Computed values

crystal; symmetry; system; theory; remark; result
tetragonal (P4mm) KNbO3(001) sandwiched between short-circuited Au(001) electrodes; -; 17 cation planes thick, ending in KO, fcc Au strained to fit the film, abrupt single-domain model, planes counted from the interface that the polarization points away from; r²SCAN+rVV10; not checked against measurements; "density of states at the Fermi level in cation plane 7 1.1e-05 per eV per cation; density of states at the Fermi level in cation plane 8 2.9e-05 per eV per cation; density of states at the Fermi level in cation plane 9 1.9e-06 per eV per cation; density of states at the Fermi level in cation plane 10 1.8e-05 per eV per cation; density of states at the Fermi level in cation plane 11 4.3e-07 per eV per cation; density of states at the Fermi level in cation plane 12 0.00014 per eV per cation"
isolated slab with 6 metal-atom layers built from bulk P42/nmc HfO2 in the (001) orientation; -; +1.5% biaxially strained bare slab, indexed to a 3.6 × 3.6 × 5.2 Å cell; one-shot HSE06 on r²SCAN+rVV10 orbitals and geometries; "not checked against measurements; it may have no barrier to the lower form; only metastable; the k-mesh can miss a band edge"; "ionisation energy (mean of both faces) 8.32 eV; electron affinity (mean of both faces) 2.54 eV; calculated band gap (counting any surface states) 5.79 eV"
amorphous InGaZnO4 of low density (5.24 g/cm³); -; "O atom (bonded to 2 Ga and 1 Zn; 3.32 Å from the defect) at interstitial H (charge -1; as H on metal; nearest metals Zn at 1.8 Å, In at 1.9 Å, In at 2.8 Å, Ga at 2.8 Å and In at 3.1 Å)"; r2SCAN meta-GGA; "not checked against measurements; a learned potential made the glass; usually not the lowest form at this charge; without the cell's charged background, about 0.2 eV higher per unit of positive charge; with the core hole its sign may differ"; "initial-state O 1s binding-energy shift (relative to its element's mean in the defect-free film) 0.27 eV; initial-state O 1s binding-energy shift (relative to the same atom without the defect) 0.14 eV"
rearranged form of fluorinated β-Ga2O3(010), with terminal F and bridging F, after replacing 4.4 O per nm² by 2 F each; -; simulation cell with a 1.37 nm² cross-section parallel to the surface; r²SCAN+rVV10; a rebuilt layer, which a real surface needn't reach; "mean Bader charge before the modification (surface Ga bonded to 1 F of the added atoms) 2.03 e; mean Bader charge after the modification (surface Ga bonded to 1 F of the added atoms) 2.07 e; mean length of the intact back bonds to F, O before the modification (surface Ga bonded to 1 F of the added atoms) 1.954 Å; mean length of the intact back bonds to F, O after the modification (surface Ga bonded to 1 F of the added atoms) 1.942 Å"
single Hf adatom on suspended graphene containing a divacancy with its 4 edge atoms alternately replaced by N and O; -; -; RPBE on r²SCAN+rVV10 geometries; the same calculation in r2SCAN+rVV10 missed its lab check; "binding energy (at its deepest site, against the free atom, positive if bound) 6.77 eV; energy relative to the free atom (at the transition state for passing through) -3.82 eV; energy relative to an adatom on the pristine sheet (at its deepest site) -5.88 eV; energy relative to an adatom on the pristine sheet (at the transition state for passing through) -2.94 eV"
gas-phase reaction Ru(chd)(CO)2 + SiH3NHSiH3 → RuH(N(SiH3)2)(chd)(CO)2; -; "second reactant: a molecular model of an imide bridge; surface modeled: silicon nitride; chd: 1,3-cyclohexadiene"; PW6B95-D3(BJ)//ωB97X-D3(BJ); "not checked against measurements; the new group bends back onto the metal, which a surface may not allow; a species has a lower, rearranged form"; reaction enthalpy at 298 K -14.1 kJ/mol
clean Ge(001)-2×1; -; "reaction GeH4(g) → GeH3* + H* (dissociative adsorption; GeH3 goes to the Sn atom and H to the Ge atom) at neighbouring atoms of two dimers in one row (bare Ge and bare Sn), 2.56 nm² cell"; HSE06-D3(BJ)//r²SCAN+rVV10; r2SCAN+rVV10 missed its lab check on barriers; "activation barrier (from the adsorbed state) 0.84 eV; transition-state energy (relative to the separated reactants) 0.34 eV; reverse barrier 1.52 eV; overall barrier (largest rise from any state to a later one) 0.84 eV"
gas-phase reaction Ir(EtCp)(cod) → Ir(cyclo[C(CH2)CHCHCHCH])(cod) + CH3; -; cod: 1,5-cyclooctadiene; r²SCAN+rVV10//PBE0-D3(BJ); not checked against measurements; reaction enthalpy at 298 K 297.4 kJ/mol
the reaction cyclo[CH(SiCl2)CHCHCHCH]* → cyclo[CH(SiCl)CHCHCHCH]* + Cl* on Si-terminated NiSi2(111); -; -; rev-vdW-DF2; not checked against measurements; reaction energy (each species adsorbed separately) 0.15 eV
bare AlN(10-10) surface; -; "C atom (bonded to H and 2 C; C-C 1.38 to 1.39 Å; one of 2 alike) of intact adsorbed pyridine, θ = 1.08 nm⁻²"; r²SCAN ΔSCF on r²SCAN+rVV10 geometries; "not checked against measurements; less sure, as electrons probably drifted into a level that the hole pulls down"; "core-level C 1s binding-energy shift (relative to C bonded to H and 2 C in gaseous pyridine, 1.39 and 1.39 Å from its heavy neighbours) 0.22 eV; final-state (screening) part of the C 1s shift (relative to C bonded to H and 2 C in gaseous pyridine, 1.39 and 1.39 Å from its heavy neighbours) -1.28 eV"
the gas-phase dissociative electron attachment e⁻ + ZnMeEt → ZnMe⁻ + C2H5; -; -; CCSD(T)//ωB97X-D3(BJ); not checked against measurements; thermochemical threshold energy at 0 K 2.15 eV
beta-N4Si3; -; O on the N site (O_N), +1 charge state, C_3h configuration; r2SCAN meta-GGA; -; "mean distance from O to 3 Si neighbours (for the defect's O) 1.800 Å; net spin moment 0 μB"
MgO; Fm-3m; As on Mg's site, charge +1; HSE06 hybrid DFT; -; on-site force constant of As (in any direction) 15.1 eV/Å²
2H-S2W; -; C on the W site (C_W); DD-RSH-CAM; -; "transition level above valence band (0/-1) 0.61 eV; transition level below conduction band (0/-1) 1.01 eV; transition level above valence band (-1/-2) 1.25 eV; transition level below conduction band (-1/-2) 0.37 eV"
dimer-reconstructed Si(100)-(2×1) surface with each dimer atom capped by one H; -; etch step (*Si)2(*SiH)SiH + H2O(g) + H2O(g) → (*Si)(*SiH)SiH(OH) + *SiH + H2O(g) (H2O breaking the Si-Si back bond, with a second H2O as the proton's relay), simulation cell with a 1.18 nm² cross-section parallel to the surface; transition-state theory on ωB97M-V//r²SCAN+rVV10; r2SCAN+rVV10 missed its lab check on barriers; "log10 of the rate constant of crossing the barrier in s⁻¹ (from the adsorbed state, 25 °C) -19.7; log10 of the rate constant of crossing the barrier in s⁻¹ (from the adsorbed state, 250 °C) -6.9; log10 of the rate constant of crossing the barrier in s⁻¹ (from the adsorbed state, 600 °C) -0.2"
(O2)_i in amorphous In–Ga–Zn–O (In:Ga:Zn = 2:1:2); -; charge -1, as a superoxide ion, with O bonded to Ga at 2.12 Å, and O bonded to Zn at 2.06 Å, Zn at 2.37 Å; r2SCAN meta-GGA; a learned potential made the glass; "O-O bond length 1.331 Å; highest harmonic wavenumber of the defect's atoms, with the host held 1144 cm-1; mean Bader charge of that O -0.40 e"
Ir(111), with a quarter layer of O in fcc hollows (2×2); -; "surface Ir atom (bonded to 9 Ir, and to Xe of the adsorbate; 1.2 Å below the adsorbate-free surface's top heavy atom) beside reacted XeF2 (split into Xe (on Ir) and 2 × F (on Ir)), coverage 0.98 per nm²"; PBEsol ΔSCF on r²SCAN+rVV10 geometries; "its lab check passed, but had no case like this; other products may be lower"; "core-level Ir 4f7/2 binding energy (from the Fermi level, calibrated to one measured line) 60.25 eV; core-level Ir 4f7/2 binding-energy shift (relative to the substrate's own line) -0.56 eV"
the Σ43 (335)[1-10] symmetric tilt grain boundary in fcc Rh; -; -; r2SCAN meta-GGA; a lower structure may exist; shortest Rh-Rh distance 2.55 Å
rutile O2Ti; -; H–H defect pair (H_i–H_i), charge 0, spin 1, about C1 symmetry, nucleus: O with 3 Ti at 1.87 to 2.03 Å, 5.85 Å from the atom with the most spin; r²SCAN on HSE06 geometries; in a test radical the isotropic part was over 25% off the all-electron value; "isotropic ¹⁷O hyperfine coupling a 1.84 MHz; axial ¹⁷O hyperfine coupling b (A∥ = a + 2b) -0.99 MHz"
the gas-phase dissociative electron attachment e⁻ + Ru(OMe)3 → Ru(OMe)2 + OCH3⁻; -; -; ωB97M-V//ωB97X-D3(BJ); not checked against measurements; thermochemical threshold energy at 0 K 1.29 eV
O vacancy near the interface of HfO2/SiO2 on Si(110); -; 0.3 Å into the amorphous SiO2 from interface 1, the upper (110) face of Si against SiO2, total charge 0, reaction: Si-Si + H2 → Si-H + H-Si; RPBE; "one path at one site in one model; not checked against measurements"; "energy of the initial state relative to the neutral site alone and H2 in the gas 0.29 eV; energy of the transition state relative to the neutral site alone and H2 in the gas 1.55 eV; energy of the final state relative to the neutral site alone and H2 in the gas -0.55 eV"
gaseous tricarbonyl(1,3-cyclohexadiene)ruthenium (Ru(chd)(CO)3); -; "C atom (bonded to 2 H and 2 C; one of 2 alike), one molecule in free space"; r²SCAN+rVV10; -; "shortest bond length C-H 1.09 Å; longest bond length C-H 1.10 Å; shortest bond length C-C 1.51 Å; longest bond length C-C 1.54 Å"
a-SiCN:H with 39 at.% H (modeled as Si36N22C28H54); -; reaction Si-C + H2S → Si-SH + H-C of one molecule with one Si-C bond, at one 1.85 Å bond picked as typical, with the attacked Si bonded to 1 H, 1 N and 2 C, and the leaving C to 1 H and 3 Si at angles of 106°, 110° and 116° to the bond, before the molecule comes; r²SCAN+rVV10; the glass is a bond-switching model; "Bader charge of the attacked Si 2.83 e; Bader charge of the leaving C -2.12 e"
a-SiO2 with an OH site density of 4.1 sites/nm²; -; full inhibitor layer of (diethylamino)trimethylsilane (bound by SiMe3(NEt2) + H* → SiC3H9* + C4H11N), 1.45 nm² surface unit cell, packing density 2.8 molecules/nm²; r²SCAN+rVV10; "this method missed its lab check on layers' densities and losses; one patch of a glass that a learned potential made; the slab has a lower form"; "mean reaction energy per molecule -0.94 eV; reaction energy of putting back the most weakly held molecule -0.71 eV"